Simulation summary

crystal, symmetry, system, functional, remark, result
Al2 Mg1 N4 Si1, Pmn2₁, temperature: 300, Boltzmann equation in the hybrid HSE06, -, "mean lattice thermal conductivity at 300 K by the Boltzmann equation in HSE06 102.57 W/(m K); lattice thermal conductivity in its worst direction at 300 K by the Boltzmann equation in HSE06 100.33 W/(m K); ratio of the best direction's lattice thermal conductivity to the worst's at 300 K by the Boltzmann equation in HSE06 1.05; mean width of the phonons, as a share of their frequency, at 300 K by the Boltzmann equation in HSE06 0.30 %; share of the lattice thermal conductivity that is tunnelling between modes at 300 K by the Boltzmann equation in HSE06 0.00 %"
Cu1 Hg1 Mn2 O6, P1̄, "temperature: 300, grain: 20", Boltzmann equation in the hybrid HSE06, without scattering by spins, mean lattice thermal conductivity at 300 K by the Boltzmann equation in HSE06 3.40 W/(m K); lattice thermal conductivity in its worst direction at 300 K by the Boltzmann equation in HSE06 2.00 W/(m K); ratio of the best direction's lattice thermal conductivity to the worst's at 300 K by the Boltzmann equation in HSE06 2.11; mean lattice thermal conductivity in HSE06 at 300 K in grains of 20 nm 1.95 W/(m K)